| Compound | Symmetry | Case | Functional | Net spin on all the B atoms [electrons] | Net spin on all the N atoms [electrons] | Net spin on all the Si atoms [electrons] |
|---|---|---|---|---|---|---|
| BN | F-43m | Si on B's site next to a vacancy of N, charge +1, spin 1/2, about Cs symmetry | HSE06 | 0.64 | 0.20 | 0.16 |